Simulation summary

compound; space group; theory; remark; formation energy per atom [eV per atom]; lab value
tetragonal NiCuAl₂; P4/mmm; GGA-PBE; -; -0.45; -
monoclinic In₄AlGa₃S₃Se₅; Pm; PET-OMAD-S+D3(BJ) (machine-learned potential); -; -0.53; -
MnCoNi; P3m1; MACE-MPA-0 (machine-learned potential); -; 0.05; -
orthorhombic Hf₂Ti₄SiGeO₁₆; I222; GGA-PBE; -; -2.90; -
Pt3Se4Te2; P3m1; PBE+D3(BJ); -; -0.37; -
Co2As; Pnma; PET-OMat-S (machine-learned potential); -; -0.13; Co2As (phase not stated): formation enthalpy = -0.195 eV/atom (298 K)
orthorhombic ordered In₀.₄Al₀.₆Sb; Imm2; rev-vdW-DF2; -; -0.15; -
orthorhombic Nb₂Si₃C₅; Imm2; r2SCAN+rVV10; -; 0.07; -
rhombohedral Al₃InGa₄As₈; R3m; GGA-PBE; doubtful: it includes the strain energy of another functional's geometry; -0.37; -
trigonal Ba₃ZrTi₂O₉; P3̄m1; MACE-MPA-0+D3(BJ) (machine-learned potential); -; -3.36; -
rhombohedral Pb₄SnSeTe₄; R3m; GGA-PBEsol; -; -0.38; -
tetragonal AlHf₂NbO₈; I4̄; GGA-PBEsol; -; -3.28; -